At the rev-vdW-DF2//r2SCAN+rVV10 level, AlN(0001) with a mixed termination of 75% Al–NH2 and 25% Al–NH3, after Cl replaces 9.0 × 10¹⁴ NH2 per cm² (surface unit cell of 1.00 nm²) (remark: the polar slab has an unscreened field) shows a change in the vacuum level from the unmodified surface, with potentials aligned deep in the slab of 2.08 eV.

According to RPBE//r2SCAN+rVV10, initially adsorbate-free monoclinic ZrO2(-111) after uptake of 5.3 HF per nm² (surface unit cell of 1.33 nm²) (remark: a rebuilt layer, which a real surface needn't reach) has a change in the vacuum level from the unmodified surface, with potentials aligned deep in the slab of 0.06 eV.

At the r2SCAN+rVV10 level, β-Si3N4(0001) with 6.0 OH and 6.0 NH per nm², in which Cl has replaced 2.0 OH per nm² (surface unit cell of 1.50 nm²) (remark: the starting surface has a lower form) shows a change in the vacuum level from the unmodified surface, with potentials aligned deep in the slab of -0.11 eV.

At the HSE06//r2SCAN+rVV10 level, Si(111), with one Cl on each top Si atom, after adsorbing 10.4 Cl per nm² (1.15 nm² cell) (remark: a rebuilt layer, which a real surface needn't reach; r2SCAN+rVV10 missed its lab check on level shifts) shows a change in the vacuum level from the unmodified surface, with potentials aligned deep in the slab of 0.23 eV.